First-principles data

Cs₂Mg₂Si₂O₇ (P-31m) by LAK (remark: doubtful) → hole mass (harmonic mean over directions) 1.191 m_e